Calculated properties

| Compound | Symmetry | Case | Functional | Result |
|---|---|---|---|---|
| ordered SrTa$_{0.5}$Nb$_{0.5}$F$_{7}$ | Pm | (001) biaxial strain, ε = +1.5% | PET-OMAD-S+D3(BJ) (machine-learned potential) | strain energy 1.745 meV atom⁻¹; average in-plane stress (σ$_{xx}$ + σ$_{yy}$)/2 (tensile > 0) 1.406 GPa |
| ordered In$_{0.4}$Al$_{0.6}$P$_{0.2}$As$_{0.8}$ | I$\bar{4}$m2 | +2.4% [001]/[100] shear strain | PET-MAD-S 1.6 (machine-learned potential) | strain energy 2.027 meV atom⁻¹; shear stress 1.105 GPa |
| ordered Mg$_{0.5}$Zn$_{0.5}$O | P4/nmm | uniaxial strain ε = +1.5% along [100] | rMS-RPBEl | strain energy 1.695 meV atom⁻¹; σ (uniaxial, tension positive) 3.666 GPa |
| cubic ZnO$_{2}$ | - | (001) biaxial strain, ε = +3% | DFT (PBEsol) | strain energy 11.99 meV atom⁻¹; average in-plane stress (σ$_{xx}$ + σ$_{yy}$)/2 (tensile > 0) 6.181 GPa |
| Li10N3Br | P-6m2 | +2% biaxial strain in the (0001) plane, other dimensions held | MACE-MPA-0+D3(BJ) (machine-learned potential) | strain energy 3.514 meV atom⁻¹; average in-plane stress (σ$_{xx}$ + σ$_{yy}$)/2 (tensile > 0) 2.186 GPa |
| CaSnS$_{2}$ | P4/mmm | (001) biaxial strain, ε = -1.5% | DFT (PBEsol) | strain energy 5.682 meV atom⁻¹; average in-plane stress (σ$_{xx}$ + σ$_{yy}$)/2 (tensile > 0) -2.634 GPa |
| ordered Mg$_{0.5}$Hg$_{0.5}$SnP$_{2}$ | I$\bar{4}$ | uniaxial strain ε = -0.8% along [001] | vdW-DF-cx | strain energy 0.228 meV atom⁻¹; σ (uniaxial, tension positive) -0.353 GPa |
| Cu3Au-type Pd$_{3}$Sn | - | (111) biaxial strain, ε = -1.5% | SG4 | strain energy 7.437 meV atom⁻¹; average in-plane stress (σ$_{xx}$ + σ$_{yy}$)/2 (tensile > 0) -5.274 GPa |
| GeSiO4 | Cmmm | -3% biaxial strain in the (001) plane, other dimensions held | DFT (PBEsol) | strain energy 30.20 meV atom⁻¹; average in-plane stress (σ$_{xx}$ + σ$_{yy}$)/2 (tensile > 0) -20.18 GPa |
| In2AlGaAs2Sb2 | Pm | -3% biaxial strain in the (001) plane | DFT (LDA) | strain energy 16.76 meV atom⁻¹; average in-plane stress (σ$_{xx}$ + σ$_{yy}$)/2 (tensile > 0) -3.297 GPa |
| IrSbP | P21/c | +1.5% biaxial strain in the (001) plane | DFT (PBEsol) | strain energy 9.414 meV atom⁻¹; average in-plane stress (σ$_{xx}$ + σ$_{yy}$)/2 (tensile > 0) 5.335 GPa |
| wurtzite CdSe | - | uniaxial ε_[11$\bar{2}$0] = +1.5%, ε$_{⊥}$ = 0 | DFT (PBEsol) | strain energy 1.422 meV atom⁻¹; σ (uniaxial, tension positive) 1.071 GPa |
| 2H-MoTe2 | P63/mmc | -1% uniaxial strain along [1-100] | rVV10 | strain energy 0.863 meV atom⁻¹; σ (uniaxial, tension positive) -1.049 GPa |
| chalcopyrite-type CuPN$_{2}$ | - | uniaxial strain ε = +1.6% along [001] | DFT (r2SCAN) | strain energy 1.637 meV atom⁻¹; σ (uniaxial, tension positive) 3.633 GPa |
| beta-TeO$_{3}$ | - | uniaxial strain ε = +1.6% along [0001] | DFT (PBEsol) | strain energy 1.646 meV atom⁻¹; σ (uniaxial, tension positive) 2.878 GPa |
| AgAuS | P2$_{1}$/m | (100) biaxial strain, ε = -1% | SevenNet-l3i5+D3(BJ) (machine-learned potential) | strain energy 0.963 meV atom⁻¹; average in-plane stress (σ$_{xx}$ + σ$_{yy}$)/2 (tensile > 0) -0.708 GPa |